Computed values

## Mg<sub>4</sub>MnO<sub>5</sub> (C2/m), T/K = 300
r2SCAN+U results
median MFP of heat-carrying phonons: 47 nm
median velocity of the phonons responsible for heat conduction: 5.2 km s⁻¹
median phonon scattering time for heat-carrying modes: 8.4 ps